Calculated properties

formula; symmetry; system; method; remark; result
reaction TaCp(NH)* + H* → Ta(NH)* + CpH* on N-terminated ε-TaN(10-11); -; -; harmonic transition-state theory on r2SCAN+rVV10//rev-vdW-DF2; "the same calculation in rev-vdW-DF2 missed its lab check on barriers; the saddle has no imaginary mode on a rigid slab; the surface itself rearranges; the saddle is only one stage's, and another may be higher; DFT didn't follow the whole path; the saddle is mainly another motion than the bond's breaking"; "base-10 logarithm of the per-site forward rate constant in s⁻¹ at 200 °C and unit coverages -31.5; base-10 logarithm of the per-site forward rate constant in s⁻¹ at 300 °C and unit coverages -23.8; base-10 logarithm of the per-site forward rate constant in s⁻¹ at 400 °C and unit coverages -18.4; log10 kb (s⁻¹ per site, unit coverages) at 300 °C -9.7"
elemental ruthenium (Ru); P6_3/mmc; vacancy-mediated yttrium diffusion, substitutional on the Ru site, paired with V_Ru; r2SCAN; this method missed its lab check on differences between solutes; "diffusion activation energy at the equilibrium vacancy concentration 4.25 eV; activation energy of diffusion at a fixed vacancy concentration 1.44 eV"
elementary step CH3OH* → CH3* + OH* over Ir(211) at an (EtCp) precoverage of 1.6 per nm²; -; simulation cell of 1.82 nm² in the surface plane; RPBE//rev-vdW-DF2; the clean surface's cell may differ in width; coverage-induced shift of the transition-state energy from its clean-surface value, both relative to the gas phase 0.19 eV
the aqueous oxidation of the Si-Si bond of SiH2(NH2)-SiH3 (a cluster model of silicon-rich nitride) by H2O2; -; 3 further explicit waters, etchant at 1 mol/L, multistep oxidation; ωB97M-V/SMD//B3LYP-D4; "this method missed its lab check; probably overstates the barrier, as another protonated group would leave first; probably too high, as this functional overestimates saddles with a long O-O bond"; "gas-phase electronic term ΔE‡_gas of the Gibbs energy of activation at 25 °C 57.8 kJ/mol; continuum solvation contribution to ΔG‡ at 25 °C 11.3 kJ/mol; ZPE correction to the activation free energy at 25 °C -5.3 kJ/mol; ΔH_therm contribution to ΔG‡(25 °C) -0.4 kJ/mol; entropic barrier −TΔS‡ at 25 °C 2.0 kJ/mol"
elementary step SiH4(ads) → SiH3(ads) + H(ads) on CO-precovered (5.7 nm⁻²) δ-Ni2Si(100) with Ni termination, indexed in the b < a < c setting; -; simulation cell of 1.05 nm² in the surface plane; harmonic transition-state theory on RPBE//rev-vdW-DF2; "the layer rearranges into a higher form than its reference, and a lower one may exist; it may split as it lands; no saddle was found on the path"; "base-10 logarithm of the forward reaction rate constant in s⁻¹ at 200 °C 11.8; base-10 logarithm of the forward reaction rate constant in s⁻¹ at 300 °C 12.1; base-10 logarithm of the forward reaction rate constant in s⁻¹ at 400 °C 12.3"
amorphous InGaO_x (In/Ga = 3/1); -; O atom (bonded to 2 In and 1 Ga at 1.88 to 2.11 Å), quenched sample no. 6, free of defects; r2SCAN; "such values missed their lab check; a learned potential made the glass"; "¹⁷O NMR quadrupolar coupling parameter C_Q 4.29 MHz; EFG tensor asymmetry 0.36"
Ruddlesden-Popper Sr4Ti3O10 with 2 La for Sr and 2 Sc for Ti in 2 formula units; -; lowest arrangement found, stress-free, space group P1, the ideal Ruddlesden-Popper cell's axes a ≤ b, single domain at 0 K and fixed strain; PBEsol; "the same calculation in r2SCAN+rVV10 missed its lab check; the Ruddlesden-Popper cell can't hold tilts that may lower it; the cell is polar, so this may be a frozen ferroelectric's response"; "dielectric constant along a between fields of ±1 MV/cm 87.2; ΔPa at E = 1 MV/cm (stiffer polarity) 5.67 μC cm⁻²; energy storage density at 1 MV/cm along the a axis, in the stiffer sense 2.57 J/cm³; a-axis polarisation induced by a field of 1 MV/cm in the more polarisable sense 9.59 μC cm⁻²; energy-storage density W at E = 1 MV/cm (E ∥ a, softer sense) 4.16 J/cm³"
gas-phase reaction Fe(CO)4(CNMe) → Fe(CO)3(CNMe) + CO; -; CNMe: methyl isocyanide; a collision-limit estimate on PBE0-D3(BJ); "not checked against measurements; a ground state's spin is unsure"; "log10 k∞ (s⁻¹), upper bound, 200 °C 2.3; log10 k∞ (s⁻¹), upper bound, 300 °C 5.4; log10 k∞ (s⁻¹), upper bound, 400 °C 7.5"
amorphous GaZnO_x (Ga/Zn = 1/1); -; O atom (bonded to 2 Ga and 1 Zn at 1.86 to 1.96 Å), quenched sample no. 7, free of defects; HSE06 on r2SCAN geometries; "such values missed their lab check; a learned potential made the glass"; ¹⁷O NMR quadrupolar coupling parameter C_Q 5.52 MHz
HfZrO4; Pc; Sc on Hf's site next to Y on Zr's site, polar orthorhombic phase, Hf and Zr in alternate (001) planes, charge -1, spin 1/2, about C1 symmetry, nucleus: Sc with 7 O at 2.11 to 2.33 Å, part of the defect, 2.12 Å from the atom with the most spin; r2SCAN on HSE06 geometries; "transition-metal guests' couplings missed their lab check; this charge is never the stable one"; "a_iso(⁴⁵Sc) -17.0 MHz; b(⁴⁵Sc) (where A∥ = a + 2b) 0.10 MHz"
reaction Ni(CH2CHCH2)(Cp)* → Ni(cyclo[CCHCHCHCH])(CH2CHCH2)* + H* on Ni/Si-terminated NiSi(111) precovered with 1.9 (Cp) per nm²; -; simulation cell of 1.54 nm² in the surface plane; rev-vdW-DF2; "this method missed its lab check on clean surfaces' barriers; the clean surface's cell may differ in width; it binds differently on the clean surface"; coverage-induced shift of the transition-state energy from its clean-surface value, both relative to the gas phase 0.18 eV
gas-phase reaction SiH(CH3)2(OCH3) + CH3OH → SiH(CH3)(OCH3)2 + CH4; -; -; CCSD(T)//ωB97X-D3(BJ); the same calculation in ωB97M-V missed its lab check on activation energies; singlet TS enthalpy relative to isolated reactants (T = 298 K) 156.2 kJ/mol
α-aluminum(III) oxide; R-3c; carbon-silicon pair (C_O–Si_Al), global-minimum configuration found for each charge state; r2SCAN; not checked against measurements; defect relaxation volume for q = 0 2.8 Å^3
a-InGaZnO (In:Ga:Zn = 10:1:1); -; "In atom (bonded to 4 O; 3.36 Å from the defect) at interstitial H (charge +1; as a hydroxyl; nearest metals In at 2.5 Å, In at 2.6 Å, In at 2.6 Å, In at 2.8 Å and In at 3.1 Å)"; r2SCAN; "such values missed their lab check, which had only other elements; a learned potential made the glass; includes a lasting rearrangement of the glass"; "¹¹⁵In quadrupole coupling C_Q (eQV_zz/h) 310 MHz; EFG tensor asymmetry 0.18"
N2 on unpassivated MgO(100); -; molecular adsorbate, areal density 0.71 nm⁻²; r2SCAN+rVV10; -; "net charge of the adsorbed species by Bader partitioning -0.04 e; adsorption-induced change in vacuum level, ΔE_vac -0.06 eV"
the aqueous conversion of [La(C2HO4)(H2O)7]²⁺ (capped square antiprismatic, singlet, ligand bound by 2 carboxyl O, protonated at carboxyl O) to [La(C2HO4)(H2O)8]²⁺ (capped square antiprismatic, singlet, ligand bound by 1 carboxyl O, protonated at carboxyl O); -; "balanced by liquid water; ligand, in any protonation state: oxalate"; ωB97M-V/SMD//B3LYP-D4 with 12 explicit outer waters and a learned potential's vibrations; "not checked against measurements; unsure by about 10 kJ/mol"; standard free energy change ΔG° at 25 °C 16.0 kJ/mol
metal-insulator-metal stack (amorphous ZrO2, TiN(001) electrodes, O excess of 5.2 atoms/nm²); -; "O atom (bonded to 1 Ti at 1.87 Å and 2 Zr at 2.12 to 2.22 Å; 2.8 Å from the defect's centre; 1.9 Å into the amorphous ZrO2 from the electrode's outer plane) at F on O's site (1.9 Å into the amorphous ZrO2 from the electrode's outer plane) in a stack"; LAK ΔSCF on r2SCAN geometries; "atoms' shifts narrowly missed their lab check; one small model of the interface; the oxide's binding energies are probably too high"; O 1s BE (vs. EF, calibrated to one measured line) 530.03 eV
In2O3:Br (Ia-3, 4.17% of O sites, [Br] = 1.9×10²¹ cm⁻³); -; neutral dopants arranged periodically, fixed undoped r2SCAN cell, without spin-orbit interaction; TASK on r2SCAN geometries; not checked against measurements; free electrons per dopant 1
W(110)-(2×1)-O surface, 0.5 ML O in threefold hollows; -; "band of the rock of CH3 bonded to N (the 2nd highest in wavenumber of 3 such; one mode per cell) at the reacting site after the step SiMe3(NMe2) → SiMe3* + NMe2*, lateral cell size 1.1 nm²"; r2SCAN+rVV10; "such values missed their lab check in r2SCAN+rVV10; the product may have lower forms"; "ν̃_harm 1147 1/cm; harmonic frequency of the deuterated isotopologue (D replacing H) 928 1/cm"
Cl/α-cristobalite SiO2(101) at a coverage of 4.9 nm⁻²; -; "etch step (*O)2SiCl2 + HCl(g) + H2O(g) → (*O)SiCl3 + *OH + H2O(g) (HCl breaking the Si-O back bond, with H2O as the proton's relay; once the site has reacted with 1 HCl), periodic slab with a lateral area of 1.63 nm²"; HSE06-D3(BJ)//r2SCAN+rVV10; r2SCAN+rVV10 missed its lab check on barriers; "ΔE‡ relative to the adsorbed reactants 1.62 eV; transition-state energy minus the sum of the isolated reactant energies 1.02 eV; reverse activation barrier with respect to the adsorbed final state 0.74 eV; overall energy barrier (largest increase from any state to a subsequent one, including desorption) 1.62 eV"
cubic SiC (3C, F-43m) doped with 7.6×10²⁰ cm⁻³ Zn (1.56% of the Si sites); -; neutral dopants arranged periodically, fixed undoped r2SCAN cell, without spin-orbit interaction; TASK on r2SCAN geometries; not checked against measurements; "supercell magnetic moment per dopant atom 2 Bohr magnetons; local spin moment m_Zn 0.18 Bohr magnetons; spin moment on the atoms adjacent to Zn 0.67 Bohr magnetons"
the gas-phase abstraction Cu(dmap)2 + H → Cu(CH3N(CH3)CH2C(CH3)O)(dmap) + H2; -; dmap: 1-dimethylamino-2-propoxide; ωB97X-D3(BJ); spin-contaminated; "Δ‡S at 298 K and 1 bar (singlet PES, referenced to separated reactants) -96.6 J/(mol K); zero-point energy of the singlet transition state relative to the separated reactants -2.0 kJ/mol"
amorphous InGaO_x (In/Ga = 1/2); -; "O atom (bonded to 3 Ga; 2.59 Å from the defect) at interstitial H (charge +1; as a hydroxyl; nearest metals Ga at 2.3 Å, Ga at 2.7 Å, In at 2.7 Å, Ga at 2.8 Å and Ga at 2.9 Å)"; HSE06 on r2SCAN geometries; "such values missed their lab check; a learned potential made the glass; includes a lasting rearrangement of the glass"; ¹⁷O NMR quadrupolar coupling parameter C_Q 4.43 MHz
Hf0.5Zr0.5O2 in the orthorhombic Pbcn structure with 6.25% Sn substitution on the cation sublattice; -; in-plane lattice fixed to the polar phase's (001) plane at -2% biaxial strain, most stable orientation of this phase, one Hf15Zr15Sn2O64 special quasirandom structure; r2SCAN+rVV10; -; "Q_Bader(Sn), mean 2.62 e; Q_Bader(Hf), mean 2.74 e; Q_Bader(Zr), mean 2.70 e; Q_Bader(O), mean -1.36 e"
zirconium(IV) silicate (ZrSiO4); I4_1/amd; vacancy-vacancy pair (V_O–V_O), defect charge -3, electron spin 1/2, point symmetry ~C1; PBEsol on HSE06 geometries; -; "total oxygen spin population 0.21 electrons; total silicon spin population 0.09 electrons; total zirconium spin population 0.70 electrons"
hydroxylated β-Ga2O3(010), with 5.8 terminal OH and 5.8 bridging OH per nm²; -; "surface O atom (bonded to H and 2 Ga, and to Zr of the adsorbate; donating an H bond to O; 1.7 Å below the adsorbate-free surface's top heavy atom) beside the adsorbed product of the step O-H* + Zr(NMe2)4 → O-Zr(NMe2)3* + HNMe2, coverage 0.73 per nm²"; HSE06 ΔSCF on r2SCAN+rVV10 geometries; "its lab check passed, but had no case like this; the product may have lower forms"; "EB(O 1s) (adsorbate-free surface E_vac = 0, calibrated to one experimental line) 537.31 eV; oxygen 1s core-electron binding energy shift (ΔCEBE) from the same level in the substrate 1.56 eV"
monoclinic hafnium(IV) oxide; P2_1/c; substitutional osmium on the hafnium site, charge -3, spin 1/2, about C1 symmetry, nucleus: O with 1 Os at 2.01 Å and 3 Hf at 2.07 to 2.22 Å, 2.01 Å from the atom with the most spin; r2SCAN on HSE06 geometries; "this charge is never the stable one; the sign means little, as η is near 1"; CQ(¹⁷O) 1.73 MHz
hydrogenated amorphous carbon (a-C:H) with 36% H (modelled as C96H54); -; reaction C=C + NH3 → C(NH2)-CH of one molecule with one C=C bond, at one 1.32 Å bond picked as typical, with the attacked C bonded to 3 C, and the double bond's other C to 3 C at angles of 116° and 126° to the bond; PBE0-D3(BJ) on r2SCAN+rVV10 geometries; "barely checked against measurements; the glass is a bond-switching model; probably about 0.2 eV too low, to judge by coupled cluster on molecules"; "barrier height ΔE‡ relative to the infinitely separated molecule and glass 3.30 eV; E_act with respect to the molecule's most favorable state next to the bond 3.70 eV"
the aqueous cleavage of the Si-N bond of Si(NH2)2-NH in the ring Si(NH2)2NH(SiH2NH)3 (a cluster model of silicon nitride) by water (helped by H3PO4); -; 3 further explicit waters, etchant at 1 mol/L, associative path; r2SCAN-D4/SMD//B3LYP-D4; "this method missed its lab check; the change with temperature is unreliable; probably overstates the barrier, as another protonated group would leave first; another path, with a much lower barrier, may be taken instead; ωB97M-V's Si-N barriers are far below those from measured etch rates"; "lg(k/s⁻¹) per bond from Eyring theory at 80 °C and c(etchant) = 1 mol/L 4.8; lg(k/s⁻¹) per bond from Eyring theory at 160 °C and c(etchant) = 1 mol/L 6.2"
wurtzite GaN doped with 4.17% Cr on the cation sites; -; relaxed lattice parameters and positions (zero stress), one Ga46Cr2N48 SQS, no configurational averaging; r2SCAN+rVV10; -; theoretical density 6.080 g/cc
a Si vacancy near the interface of SiO2 on relaxed Si0.5Ge0.5(001); -; 0.8 Å into the Si0.5Ge0.5 from interface 2, at a site bonded to 1 Ge + 2 O + 1 Si; HSE06; "one site in one model; shallow levels aren't counted; the defect moves or rebonds away from this site"; "charge state with minimum formation energy at the Si0.5Ge0.5 VBM 0.00 e; stable charge state for the Fermi level at the Si0.5Ge0.5 conduction band minimum -2 e"
indium substituting for hafnium near the interface of amorphous HfO2 on amorphous In2O3; -; within a-HfO2, 1.3 Å beyond interface 1, first shell of 6 O; HSE06; one site in one model; "total spin magnetic moment (q = +1) 0.00 Bohr magnetons; d_min of the In atom (bond to O, q = +1) 2.084 Å; q_IAO(In), charge state +1 1.18 e"